Computed values

Q: What does WC give for CaZrN2 (R-3m) (at 4 GPa)?
A: The lowest ω<sub>opt</sub>(Γ) (< 0 if imaginary) is 164.0 cm⁻¹.

Task: estimate the PET-OMat-S (machine-learned potential) result for Ge5S2Te3 (Cm).
Answer: lowest ω<sub>opt</sub>(Γ) (< 0 if imaginary) 38.18 cm⁻¹

Q: What does DFT-r2SCAN give for ZnCrF<sub>6</sub> (#148) (uniaxially strained by +2.4% along [0001])?
A: The lowest ω<sub>opt</sub>(Γ) (< 0 if imaginary) is 125.3 cm⁻¹.

Task: estimate the DFT-HSE06 result for Co<sub>2</sub>SbAsS<sub>2</sub> (#4) (uniaxially strained by +3% along [001]).
Answer: lowest ω<sub>opt</sub>(Γ) (< 0 if imaginary) 130.3 cm⁻¹

Q: What does DFT (LDA) give for half-Heusler TiPtGe (#216) (+2% uniaxial deformation along [001], cell otherwise fixed)?
A: The lowest ω<sub>opt</sub>(Γ) (< 0 if imaginary) is 192.9 cm⁻¹.

Task: estimate the DFT-PBEsol result for Au<sub>2</sub>AgCuIn<sub>2</sub> (#115).
Answer: lowest ω<sub>opt</sub>(Γ) (< 0 if imaginary) 52.08 cm⁻¹

Q: What does DFT-r2SCAN give for PbSn4Se5 (R-3m)?
A: The lowest ω<sub>opt</sub>(Γ) (< 0 if imaginary) is -45.52 cm⁻¹.

Q: What does DFT-PBEsol give for Co2NiAl (P4/mmm) (-3% uniaxial strain along [110], other dimensions held)?
A: The lowest ω<sub>opt</sub>(Γ) (< 0 if imaginary) is 198.4 cm⁻¹.

Q: What does MACE-MPA-0 (machine-learned potential) give for hexagonal InFeO3 (P63/mmc) (at 12 GPa) (remark: not the ground state)?
A: The lowest ω<sub>opt</sub>(Γ) (< 0 if imaginary) is 75.42 cm⁻¹.

Q: What does DFT-PBEsol give for Ta<sub>2</sub>AuAl (#139)?
A: The lowest ω<sub>opt</sub>(Γ) (< 0 if imaginary) is 98.98 cm⁻¹, the 300 K lattice-scattering resistivity in the basal plane is 11.46 uOhm cm, the 300 K lattice-scattering resistivity along c is 25.82 uOhm cm, the electron-phonon coupling constant λ is 0.339 and the average distance an electron travels between collisions at 300 K is 9.302 nm.

Q: What does DFT-HSE06 give for C15 TaV<sub>2</sub> (+0.8% biaxial strain parallel to (111))?
A: The lowest ω<sub>opt</sub>(Γ) (< 0 if imaginary) is 91.88 cm⁻¹.

Q: What does HSE12s give for Au<sub>2</sub>SnSb (#166)?
A: The lowest ω<sub>opt</sub>(Γ) (< 0 if imaginary) is 79.10 cm⁻¹.

Q: What does DFT-r2SCAN give for Ca3ZnO4 (Cmmm) (-1.6% uniaxial strain along [001])?
A: The lowest ω<sub>opt</sub>(Γ) (< 0 if imaginary) is -66.40 cm⁻¹, the average electronic part of the relative permittivity is 3.863 and the long-wavelength index of refraction (isotropic average) is 1.965.

Task: estimate the DFT-r2SCAN result for MgGaTlSe2Te2 (C2) (+3% shear strain between [001] and [010]).
Answer: lowest ω<sub>opt</sub>(Γ) (< 0 if imaginary) 50.62 cm⁻¹

Q: What does PET-OMat-S (machine-learned potential) give for SiGeN<sub>2</sub>O (#1) (under biaxial strain of +1.5% in the (001) plane, other dimensions fixed)?
A: The lowest ω<sub>opt</sub>(Γ) (< 0 if imaginary) is 147.6 cm⁻¹.

Task: estimate the SG4 result for NaLi<sub>2</sub>P (#160).
Answer: lowest ω<sub>opt</sub>(Γ) (< 0 if imaginary) 117.3 cm⁻¹

Task: estimate the PBE0-1/3 result for GaAlSSe<sub>2</sub> (#9).
Answer: lowest ω<sub>opt</sub>(Γ) (< 0 if imaginary) 68.52 cm⁻¹

Task: estimate the DFT-PBEsol result for tetragonal Cs₂MgPbTe₄ (I-42m, no. 121).
Answer: lowest ω<sub>opt</sub>(Γ) (< 0 if imaginary) 33.28 cm⁻¹

Task: estimate the r2SCAN+rVV10 result for Co2CrTe4 (P-42m) (remark: not the ground state; doubtful).
Answer: lowest ω<sub>opt</sub>(Γ) (< 0 if imaginary) -391.6 cm⁻¹

Q: What does N12 give for chalcopyrite cadmium tin diarsenide?
A: The lowest ω<sub>opt</sub>(Γ) (< 0 if imaginary) is 43.41 cm⁻¹.

Q: What does DFT (LDA) give for LuCN<sub>2</sub>F (#63)?
A: The lowest ω<sub>opt</sub>(Γ) (< 0 if imaginary) is 104.1 cm⁻¹.

Q: What does DFT-PBEsol give for Ta<sub>2</sub>RuN (#187)?
A: The lowest ω<sub>opt</sub>(Γ) (< 0 if imaginary) is -84.78 cm⁻¹.

Q: What does MACE-MPA-0 (machine-learned potential) give for Sr<sub>3</sub>Sc<sub>2</sub>O<sub>5</sub>Se (#123)?
A: The lowest ω<sub>opt</sub>(Γ) (< 0 if imaginary) is -48.49 cm⁻¹.

Q: What does MACE-MPA-0+D3(BJ) (machine-learned potential) give for Ba2MgTeO6 (Fm-3m)?
A: The lowest ω<sub>opt</sub>(Γ) (< 0 if imaginary) is 119.8 cm⁻¹.

Q: What does DFT-PBEsol give for BaSrMg<sub>4</sub> (#44)?
A: The lowest ω<sub>opt</sub>(Γ) (< 0 if imaginary) is 68.47 cm⁻¹, the electron-phonon coupling constant λ is 0.358 and the average distance an electron travels between collisions at 300 K is 5.641 nm.

Q: What does DFT-PBEsol give for Na2BeGeSe3S (P1)?
A: The lowest ω<sub>opt</sub>(Γ) (< 0 if imaginary) is 61.88 cm⁻¹, the average electronic part of the relative permittivity is 5.800 and the long-wavelength index of refraction (isotropic average) is 2.408.

Q: What does DFT-PBEsol give for strontium metatantalate (SrTa<sub>2</sub>O<sub>6</sub>) (#12) (sheared by +3.6% between the [100] and [010] axes)?
A: The lowest ω<sub>opt</sub>(Γ) (< 0 if imaginary) is 101.6 cm⁻¹, the average electronic part of the relative permittivity is 3.898 and the long-wavelength index of refraction (isotropic average) is 1.974.

Task: estimate the DFT-r2SCAN result for Ga2AlAs3 (I-4m2) (+2% biaxial strain in the (001) plane).
Answer: lowest ω<sub>opt</sub>(Γ) (< 0 if imaginary) 83.77 cm⁻¹, κ<sub>l</sub>,avg (300 K) 33.08 W m⁻¹ K⁻¹, lattice contribution to the thermal conductivity normal to the c axis at 300 K 36.89 W m⁻¹ K⁻¹ and isotopically pure lattice thermal conductivity κ<sub>pure</sub> at 300 K, averaged over x, y and z 33.72 W m⁻¹ K⁻¹

Q: What does vdW-DF2 give for La2Rh3Ge (R-3m)?
A: The lowest ω<sub>opt</sub>(Γ) (< 0 if imaginary) is 54.69 cm⁻¹.

Q: What does Stillinger-Weber (force field) give for Zn5Se2Te3 (I-4m2)?
A: The lowest ω<sub>opt</sub>(Γ) (< 0 if imaginary) is 52.24 cm⁻¹.

Q: What does HSE12s give for B2 cobalt monosilicide (uniaxially strained by +0.5% along [001])?
A: The lowest ω<sub>opt</sub>(Γ) (< 0 if imaginary) is 273.4 cm⁻¹.

Q: What does MACE-MPA-0 (machine-learned potential) give for Ba<sub>4</sub>Hf<sub>3</sub>SnO<sub>12</sub> (#123)?
A: The lowest ω<sub>opt</sub>(Γ) (< 0 if imaginary) is 54.78 cm⁻¹.